Computed values

compound	symmetry	case	theory	result
Sc4RuRhPb2	P4/mmm	-	r²SCAN	calculated band gap 0.00 eV
monoclinic Ag2 Cs1 S2 Se2 V1	P2	-	r²SCAN	net magnetization 0.00 μB per atom
trigonal Co11 Ga1	P3̄m1	compare: mixture	PBEsol	DFT energy gap at the PBEsol level 0.00 eV
orthorhombic Mo3 Tc1 V4	Pmmm	(012)-oriented surface	r²SCAN	WF 4.23 eV
triclinic Fe1 O14 P4 Ru1 Zn2	P1̄	-	HSE06	calculated band gap 3.44 eV
orthorhombic Al1 Na1 Ni2 Rb1 Rh2 Si3	Pmm2	-	r2SCAN+rVV10	net magnetization 0.00 μB per atom
orthorhombic ordered Hg₀.₂₅Zn₀.₇₅Te	Pmn2₁	-	r2SCAN+rVV10	ρ 6.36 g/cc; decomposition energy ΔEd (compound minus competing phases) 9 meV/atom; cohesive energy per atom 2.39 eV per atom
tetragonal Al1 Be2 Li1 Te4	I4̄2m	-	r²SCAN	average volume per atom 25.9 Å³ per atom
Ba4Pb3TiO12	R-3c	-	HSE06	calculated band gap 1.75 eV
tetragonal Co2 La2 O8 Sr1 Th1	P4/nbm	(113)-oriented surface	r²SCAN	specific surface energy 0.81 J m⁻²
tetragonal Ge2 Nb1 Zr2	P4/mbm	(221)-oriented surface	r²SCAN	specific surface energy 2.00 J m⁻²
ScTi4N5	Immm	(010) surface	the study of adsorption in HSE06+D4 (starting from r2SCAN's structures)	HSE06-D4 adsorption energy of OH -1.31 eV; Cl adsorption energy (HSE06+D4) -2.23 eV; HSE06+D4 adsorption energy difference ΔE_Cl* − ΔE_OH* -0.92 eV
tetragonal Cs1 Ge4 Ir4 Th1	P4/mmm	-	r²SCAN	formation energy from the elements -0.53 eV per atom
orthorhombic Te7 Zr3	Pmmn	-	r2SCAN+rVV10	exfoliation energy (E_exf) 25.4 meV Å⁻²; exfoliation energy per unit area without the van der Waals term 6.8 meV Å⁻²
hexagonal N15 V14	P6̄m2	-	r²SCAN	formation energy from the elements -1.25 eV per atom
MgCuGaSn3As6	P-42m	-	r2SCAN+rVV10	ρ 5.25 g/cc; decomposition energy ΔEd (compound minus competing phases) 6 meV/atom; cohesive energy per atom 3.39 eV per atom; Fermi-level density of states 0.00 per eV per atom